Simulation summary

LaTaO4 in P2/c; r2SCAN meta-GGA; formation energy -3.5 eV/atom
Rb2Cu2TiS4 in P42/mcm; r2SCAN meta-GGA; formation energy -1.2 eV/atom
Ga-jadeite (NaGaSi2O6); r2SCAN meta-GGA; formation energy -2.7 eV/atom
MgCd4S5 in I-4; r2SCAN+rVV10; formation energy -1.0 eV/atom